Computed values

compound & case & functional & remark & result \\
\hline
CoCp2 adsorbed on hydroxylated β-Ga2O3(010), with 5.8 terminal OH and 5.8 bridging OH per nm² & coverage 0.73 per nm², intact & r²SCAN+rVV10 & - & adsorption-induced deformation energy of the surface 0.19 eV; deformation energy of the adsorbate 0.05 eV; E_int between the deformed adsorbate and surface -1.23 eV; E_c^nl contribution to E_ads -0.54 eV \\
WF6 adsorbed on bare GaSb(110) & coverage 0.63 per nm², intact & r²SCAN+rVV10 & the gap nearly closes, so it's sensitive to the cell and method & adsorption-induced deformation energy of the surface 0.01 eV; deformation energy of the adsorbate 0.07 eV; E_int between the deformed adsorbate and surface -0.53 eV; E_c^nl contribution to E_ads -0.24 eV \\
acetic acid adsorbed on diamond(111), with one H on each top C atom & coverage 1.14 per nm², intact & r²SCAN+rVV10 & - & adsorption-induced deformation energy of the surface 0.00 eV; deformation energy of the adsorbate 0.00 eV; E_int between the deformed adsorbate and surface -0.29 eV; E_c^nl contribution to E_ads -0.21 eV \\
SiMe2(NMe2)2 adsorbed on bare hexagonal La2O3(0001) & coverage 0.83 per nm², intact & r²SCAN+rVV10 & - & adsorption-induced deformation energy of the surface 0.95 eV; deformation energy of the adsorbate 4.00 eV; E_int between the deformed adsorbate and surface -6.09 eV; E_c^nl contribution to E_ads -0.78 eV \\
O2 adsorbed on GaN(10-10), with one F on each top Ga and one H on each top N & coverage 1.01 per nm², intact & r²SCAN+rVV10 & at best metastable, as a reacted form is lower in r2SCAN+rVV10 & adsorption-induced deformation energy of the surface 0.00 eV; deformation energy of the adsorbate 0.00 eV; E_int between the deformed adsorbate and surface -0.20 eV; E_c^nl contribution to E_ads -0.10 eV; change in zero-point vibrational energy on adsorption 0.02 eV; highest harmonic wavenumber of the adsorbate 1630 cm^-1 \\
SiH3(NMe2) adsorbed on AlN(0001), with three F for every four top Al atoms & coverage 1.00 per nm², intact & r²SCAN+rVV10 & the slab has an unscreened polarization field; a bond of the surface opens & adsorption-induced deformation energy of the surface 1.55 eV; deformation energy of the adsorbate 0.63 eV; E_int between the deformed adsorbate and surface -4.38 eV; E_c^nl contribution to E_ads -0.45 eV \\
N2 on amorphous HfO2 bearing 6.7 nm⁻² F & coverage 0.84 per nm², intact & r²SCAN+rVV10 & one small patch, and a learned potential made the glass; the surface is metastable, as it has a lower form & adsorption-induced deformation energy of the surface 0.05 eV; deformation energy of the adsorbate 0.00 eV; E_int between the deformed adsorbate and surface -0.47 eV; E_c^nl contribution to E_ads -0.11 eV; change in zero-point vibrational energy on adsorption 0.05 eV; highest harmonic wavenumber of the adsorbate 2452 cm^-1 \\
N2 adsorbed on bare In0.5Ga0.5As(110) & coverage 0.69 per nm², intact & r²SCAN+rVV10 & the alloy is an ordered stand-in & adsorption-induced deformation energy of the surface 0.00 eV; deformation energy of the adsorbate 0.00 eV; E_int between the deformed adsorbate and surface -0.19 eV; E_c^nl contribution to E_ads -0.09 eV; change in zero-point vibrational energy on adsorption 0.02 eV; highest harmonic wavenumber of the adsorbate 2422 cm^-1 \\
O2 on clean TiC(100) & coverage 0.82 per nm², intact & r²SCAN+rVV10 & at best metastable, as a reacted form is lower in r2SCAN+rVV10 & adsorption-induced deformation energy of the surface 1.11 eV; deformation energy of the adsorbate 0.83 eV; E_int between the deformed adsorbate and surface -2.64 eV; E_c^nl contribution to E_ads -0.15 eV; change in zero-point vibrational energy on adsorption 0.05 eV; highest harmonic wavenumber of the adsorbate 919 cm^-1 \\
CO adsorbate on a clean amorphous Al2O3 substrate & coverage 0.90 per nm², intact & r²SCAN+rVV10 & one small patch, and a learned potential made the glass & adsorption-induced deformation energy of the surface 0.12 eV; deformation energy of the adsorbate 0.00 eV; E_int between the deformed adsorbate and surface -0.78 eV; E_c^nl contribution to E_ads -0.08 eV; change in zero-point vibrational energy on adsorption 0.06 eV; highest harmonic wavenumber of the adsorbate 2227 cm^-1 \\
N2O adsorbate on F-modified α-cristobalite SiO2(101) (F: 4.9 nm⁻²) & coverage 0.61 per nm², intact & r²SCAN+rVV10 & - & adsorption-induced deformation energy of the surface 0.01 eV; deformation energy of the adsorbate 0.00 eV; E_int between the deformed adsorbate and surface -0.25 eV; E_c^nl contribution to E_ads -0.13 eV; change in zero-point vibrational energy on adsorption 0.02 eV; highest harmonic wavenumber of the adsorbate 2343 cm^-1 \\
GaMe3 adsorbed on β-Si3N4(0001) with 6.0 Si-H and 6.0 NH per nm² & coverage 0.67 per nm², intact & r²SCAN+rVV10 & - & adsorption-induced deformation energy of the surface 0.12 eV; deformation energy of the adsorbate 0.23 eV; E_int between the deformed adsorbate and surface -1.09 eV; E_c^nl contribution to E_ads -0.35 eV \\
InMe3 adsorbed on Si(100)-(2×1), with one Br on each dimer atom & coverage 0.85 per nm², intact & r²SCAN+rVV10 & at best metastable, as a reacted form is lower in r2SCAN+rVV10 & adsorption-induced deformation energy of the surface 0.01 eV; deformation energy of the adsorbate 0.01 eV; E_int between the deformed adsorbate and surface -0.51 eV; E_c^nl contribution to E_ads -0.28 eV \\
SiH2(NEt2)2 adsorbed on Si0.5Ge0.5(100), with OH on each dimer's Si and H on its Ge, on alternate sides of the row & coverage 0.41 per nm², intact & r²SCAN+rVV10 & one random arrangement of the alloy & adsorption-induced deformation energy of the surface 0.16 eV; deformation energy of the adsorbate 0.17 eV; E_int between the deformed adsorbate and surface -1.20 eV; E_c^nl contribution to E_ads -0.51 eV \\
Sn(NMe2)4 adsorbed on a free monolayer of WSe2 & coverage 0.66 per nm², intact & r²SCAN+rVV10 & - & adsorption-induced deformation energy of the surface 0.00 eV; deformation energy of the adsorbate 0.13 eV; E_int between the deformed adsorbate and surface -0.84 eV; E_c^nl contribution to E_ads -0.64 eV \\
MoO2Cl2 on Ge(111) whose top Ge atoms each carry one Cl & coverage 0.80 per nm², intact & r²SCAN+rVV10 & - & adsorption-induced deformation energy of the surface 0.00 eV; deformation energy of the adsorbate 0.00 eV; E_int between the deformed adsorbate and surface -0.30 eV; E_c^nl contribution to E_ads -0.21 eV; change in zero-point vibrational energy on adsorption 0.01 eV; highest harmonic wavenumber of the adsorbate 1033 cm^-1 \\
SiF4 adsorbed on fluorinated anatase TiO2(101), with 5.2 terminal F and 5.2 bridging F per nm² & coverage 0.86 per nm², intact & r²SCAN+rVV10 & - & adsorption-induced deformation energy of the surface 0.01 eV; deformation energy of the adsorbate 0.00 eV; E_int between the deformed adsorbate and surface -0.31 eV; E_c^nl contribution to E_ads -0.18 eV; change in zero-point vibrational energy on adsorption 0.01 eV; highest harmonic wavenumber of the adsorbate 1029 cm^-1 \\
W(NtBu)2(NMe2)2 adsorbed on hydroxylated wurtzite ZnO(0001), with 5.6 bridging OH per nm² & coverage 0.69 per nm², intact & r²SCAN+rVV10 & the slab has an unscreened polarization field; a bond of the surface opens & adsorption-induced deformation energy of the surface 3.65 eV; deformation energy of the adsorbate 3.44 eV; E_int between the deformed adsorbate and surface -9.71 eV; E_c^nl contribution to E_ads -1.20 eV \\
RuCp2/Au(111) adsorption system with no coadsorbates & coverage 0.86 per nm², intact & r²SCAN+rVV10 & the real surface's reconstruction is left out & adsorption-induced deformation energy of the surface 0.01 eV; deformation energy of the adsorbate 0.00 eV; E_int between the deformed adsorbate and surface -0.83 eV; E_c^nl contribution to E_ads -0.54 eV \\
Al(NMe2)3 adsorbed on bare monoclinic ZrO2(-111) & coverage 0.75 per nm², intact & r²SCAN+rVV10 & - & adsorption-induced deformation energy of the surface 0.94 eV; deformation energy of the adsorbate 2.05 eV; E_int between the deformed adsorbate and surface -7.00 eV; E_c^nl contribution to E_ads -0.81 eV \\
hexafluoroacetylacetone (enol) adsorbed on a free monolayer of WS2 & coverage 0.72 per nm², intact & r²SCAN+rVV10 & - & adsorption-induced deformation energy of the surface 0.00 eV; deformation energy of the adsorbate 0.02 eV; E_int between the deformed adsorbate and surface -0.60 eV; E_c^nl contribution to E_ads -0.46 eV \\
NO adsorbed on hydroxylated bixbyite In2O3(111) with 3.4 × 10¹⁴ bridging OH per cm² & coverage 0.56 per nm², intact & r²SCAN+rVV10 & - & adsorption-induced deformation energy of the surface 0.05 eV; deformation energy of the adsorbate 0.00 eV; E_int between the deformed adsorbate and surface -0.47 eV; E_c^nl contribution to E_ads -0.13 eV; change in zero-point vibrational energy on adsorption 0.04 eV; highest harmonic wavenumber of the adsorbate 1869 cm^-1 \\
SF6 on clean Cu2O(111) & coverage 0.81 per nm², intact & r²SCAN+rVV10 & at best metastable, as a reacted form is lower in r2SCAN+rVV10 & adsorption-induced deformation energy of the surface 0.00 eV; deformation energy of the adsorbate 0.01 eV; E_int between the deformed adsorbate and surface -0.37 eV; E_c^nl contribution to E_ads -0.26 eV \\
atomic N adsorbed on bare WC(0001), ending in W & coverage 1.14 per nm² & r²SCAN+rVV10 & - & adsorption-induced deformation energy of the surface 0.14 eV; E_int between the deformed adsorbate and surface -7.09 eV; E_c^nl contribution to E_ads -0.12 eV; change in zero-point vibrational energy on adsorption 0.09 eV; highest harmonic wavenumber of the adsorbate 645 cm^-1 \\
HfCp(NMe2)3 adsorbed on bare Cu(100) & coverage 0.99 per nm², intact & r²SCAN+rVV10 & - & adsorption-induced deformation energy of the surface 0.52 eV; deformation energy of the adsorbate 1.36 eV; E_int between the deformed adsorbate and surface -3.46 eV; E_c^nl contribution to E_ads -1.24 eV \\
W(NtBu)2(NMe2)2 adsorbed on bare TiN(111), ending in Ti & coverage 0.68 per nm², intact & r²SCAN+rVV10 & partly dissociated, with a bond stretched by over 18%; may include a change of the slab's magnetic state; the slab's magnetism is unchecked; the slab's magnetism is probably much exaggerated; at best metastable, as a reacted form is lower in r2SCAN+rVV10 & adsorption-induced deformation energy of the surface 0.61 eV; deformation energy of the adsorbate 9.11 eV; E_int between the deformed adsorbate and surface -14.50 eV; E_c^nl contribution to E_ads -1.66 eV \\
RuCp2 adsorbed on bare 4H-SiC(11-20) & coverage 0.93 per nm², intact & r²SCAN+rVV10 & partly dissociated, with a bond stretched by over 18% & adsorption-induced deformation energy of the surface 1.03 eV; deformation energy of the adsorbate 5.76 eV; E_int between the deformed adsorbate and surface -9.97 eV; E_c^nl contribution to E_ads -0.81 eV \\